Computed values

With r²SCAN+rVV10, we obtain for Sc-doped polar orthorhombic Hf$_{0.5}$Zr$_{0.5}$O$_{2}$ (Pca2₁) with Sc on 6.25% of cation sites and charge-compensating vacancies on 1.56% of O sites ((001) thin film, in-plane biaxial strain 0%, one Hf$_{15}$Zr$_{15}$Sc$_{2}$O$_{63}$ quasirandom supercell, homogeneous ferroelectric switching along the polar/spacer layer-exchange path) an average displacement of the anions with respect to the cations of 0.540 angstrom and a path-averaged Z* per anion of -1.96 e.